[r2SCAN + spin-orbit coupling] K2MgGeSe4 (I-42m): spin splitting ΔEVB = 0.00 meV, conduction band spin-splitting energy = 0.00 meV